{"formula": "rhombohedral RbLaSe₂ (112̄0)", "sg": "R3̄m, #166", "case": "8.8 Å film", "xc": "r2SCAN", "E_vac − E_VBM [eV]": 4.5}